Computed values

With RPBE, we obtain for Ta at the Σ5 (310)/[001] symmetric tilt GB in body-centred cubic Mo (one solute atom per 0.78 nm²) (remark: the same calculation in r2SCAN missed its lab check) a solute segregation energy to the lowest-energy site from a substitutional site in bulk Mo (negative if bound) of 0.01 eV.